We ran PBEsol + defect scattering theory on a Ru dopant on a Mo site in Mo$_{3}$Al [Pm$\bar{3}$n] (remark: not checked against measurements) and found that its residual resistivity per atomic percent in the dilute limit is 12.6 μΩ cm per at.%. We ran HSE06 ΔSCF on r2SCAN+rVV10 geometries on a C atom (in a molecule with no bond to the surface; bonded to 3 H and O) of intact adsorbed MeOH on α-cristobalite SiO$_{2}$(101) slab terminated by 2.4 Me3SiO and 2.4 OH groups per nm² of surface (adsorbate coverage of 0.61 per nm²) (remark: not checked against measurements; one of several forms of this termination) and found that its C 1s binding energy shift relative to C bonded to 3 H and O in gas-phase methanol is -1.26 eV. When an extra Al atom in amorphous NbN (relaxed from the largest voids, mean over sites) is calculated with DFT (r2SCAN) (remark: not checked against measurements; a learned potential made the glass; the glass settled further at some sites), the E$_{sol}$ (ref. bulk Al) is -0.11 eV. When an orthorhombic (Pca2_1) Hf$_{0.5}$Zr$_{0.5}$O$_{2}$(001) ferroelectric capacitor with Mo(110) electrodes at zero bias (8 cation planes thick, ordered alloy, bcc Mo strained to fit the film, abrupt single-domain model, polarization counted from cubic fluorite, with 1/2 O removed and 1/2 F added for each outermost cation at its top interface) is calculated with PBEsol on r2SCAN+rVV10 geometries (remark: not checked against measurements), the ferroelectric modulation of the two-interface mean electron barrier (P↑ minus P↓) is 0.08 eV and the energy difference between polarization states (up minus down) is -0.14 J/m^2.